First-principles data

At the r²SCAN level, Co7Zn intermetallic [Fm-3m, #225] shows a Co 3d partial density of states at the Fermi level per eV per Co atom of 0.91 and a Zn 3d partial density of states at the Fermi level per eV per Zn atom of 0.045.

At the r²SCAN level, Sc3Pd2Al9 [Immm] shows a Sc 3d partial density of states at the Fermi level per eV per Sc atom of 0.92, a Pd 4d partial density of states at the Fermi level per eV per Pd atom of 0.25 and an Al 3p partial density of states at the Fermi level per eV per Al atom of 0.17.

At the r²SCAN level, Zr6ZnS2 [Pnnm] shows a Zr 4d partial density of states at the Fermi level per eV per Zr atom of 0.92, a Zn 3d partial density of states at the Fermi level per eV per Zn atom of 0.029 and a S 3p partial density of states at the Fermi level per eV per S atom of 0.050.

According to r²SCAN, zirconium gold germanide (Zr3Au4Ge2) [P-62m, #189] has a Zr 4d partial density of states at the Fermi level per eV per Zr atom of 0.87, an Au 5d partial density of states at the Fermi level per eV per Au atom of 0.088, a Ge 4s partial density of states at the Fermi level per eV per Ge atom of 0.007 and a Ge 4p partial density of states at the Fermi level per eV per Ge atom of 0.12.

At the r²SCAN level, In5Ga2Sn2 intermetallic [C2/m, #12] shows an In 5s partial density of states at the Fermi level per eV per In atom of 0.091, an In 5p partial density of states at the Fermi level per eV per In atom of 0.23, a Ga 4s partial density of states at the Fermi level per eV per Ga atom of 0.055, a Ga 4p partial density of states at the Fermi level per eV per Ga atom of 0.27, a Sn 5s partial density of states at the Fermi level per eV per Sn atom of 0.066 and a Sn 5p partial density of states at the Fermi level per eV per Sn atom of 0.30.

According to r²SCAN, strontium silver silicide (SrAg6Si2) [P4/mmm, #123] has a Sr 4d partial density of states at the Fermi level per eV per Sr atom of 0.31, an Ag 4d partial density of states at the Fermi level per eV per Ag atom of 0.046 and a Si 3p partial density of states at the Fermi level per eV per Si atom of 0.33.

At the r²SCAN level, monoclinic Zn7Mg4 shows a Zn 3d partial density of states at the Fermi level per eV per Zn atom of 0.005.

At the r²SCAN level, strontium rhodium indium germanide (SrRh2InGe) [P4/nmm, #129] shows a Sr 4d partial density of states at the Fermi level per eV per Sr atom of 0.25, a Rh 4d partial density of states at the Fermi level per eV per Rh atom of 0.39, an In 5s partial density of states at the Fermi level per eV per In atom of 0.073, an In 5p partial density of states at the Fermi level per eV per In atom of 0.41, a Ge 4s partial density of states at the Fermi level per eV per Ge atom of 0.045 and a Ge 4p partial density of states at the Fermi level per eV per Ge atom of 0.26.

According to r²SCAN, SrRhCu2 [R3m] has a Sr 4d partial density of states at the Fermi level per eV per Sr atom of 0.20, a Rh 4d partial density of states at the Fermi level per eV per Rh atom of 0.77 and a Cu 3d partial density of states at the Fermi level per eV per Cu atom of 0.16.

According to r²SCAN, samarium nickel antimonide (SmNi2Sb2) [P4/nmm, #129] has a Sm 5d partial density of states at the Fermi level per eV per Sm atom of 0.43, a Ni 3d partial density of states at the Fermi level per eV per Ni atom of 0.44, a Sb 5s partial density of states at the Fermi level per eV per Sb atom of 0.031 and a Sb 5p partial density of states at the Fermi level per eV per Sb atom of 0.24.

At the r²SCAN level, zirconium ruthenium arsenide (Zr4Ru7As6) [Im-3m, #229] shows a Zr 4d partial density of states at the Fermi level per eV per Zr atom of 0.26, a Ru 4d partial density of states at the Fermi level per eV per Ru atom of 0.89, an As 4s partial density of states at the Fermi level per eV per As atom of 0.010 and an As 4p partial density of states at the Fermi level per eV per As atom of 0.073.

At the r²SCAN level, Ag2Br2F [Pnma, #62] shows an Ag 4d partial density of states at the Fermi level per eV per Ag atom of 0.68, a Br 4p partial density of states at the Fermi level per eV per Br atom of 0.77 and a F 2p partial density of states at the Fermi level per eV per F atom of 0.36.